When ZnNiAl4O8 in R3m (at 300 K) is calculated with r2SCAN+U, the phonon thermal conductivity is 5.3 W/m·K, the monoisotopic lattice thermal conductivity is 5.3 W/m·K, the phonon thermal conductivity for a grain size of 100 nm is 4.4 W/m·K, the thermal diffusivity of the lattice is 1.8 mm²/s, the isochoric heat capacity per unit volume is 3.00 MJ/(m³ K) and the C$_v$-weighted anharmonic phonon linewidth as % of frequency is 2.4.
When Ba3Si2B6O16 in P-1 (at 300 K) is calculated with r²SCAN, the phononic part of the thermal conductivity for heat flow along the crystallographic a axis is 4.5 W/m·K, the lattice thermal conductivity κ$_l$ in the b direction is 2.0 W/m·K and the LTC along the c-axis is 4.0 W/m·K.
When trigonal In$_2$Mg$_2$SeS$_4$ in P$\bar{3}$m1 (at 300 K) is calculated with r2SCAN+rVV10, the phononic part of the thermal conductivity for heat flow along the crystallographic a axis is 9.0 W/m·K, the lattice thermal conductivity κ$_l$ in the b direction is 9.0 W/m·K and the LTC along the c-axis is 1.6 W/m·K.
We ran r²SCAN on cubic Sn$_{12}$SrNa$_{10}$ in I$\bar{4}$3m (at 300 K) and found that its phonon thermal conductivity is 0.58 W/m·K, its monoisotopic lattice thermal conductivity is 0.58 W/m·K, its phonon thermal conductivity for a grain size of 100 nm is 0.45 W/m·K, its thermal diffusivity of the lattice is 0.44 mm²/s, its isochoric heat capacity per unit volume is 1.30 MJ/(m³ K) and its C$_v$-weighted anharmonic phonon linewidth as % of frequency is 4.9.